{"compound": "saddle point for the gas-phase TiBr₃F + HF → TiBr₂F₂ + HBr protonolysis reaction", "system": "on the singlet surface", "method": "ωB97X-D3(BJ)", "breaking Ti–Br bond length [Å]": 2.70, "Mayer bond index of the breaking Ti···Br bond": 0.59, "breaking H–F bond length [Å]": 1.21, "Mayer bond index of the breaking H···F bond": 0.36, "length of the developing titanium–fluorine bond [Å]": 1.95, "Mayer's bond order for the nascent titanium-fluorine bond": 0.55}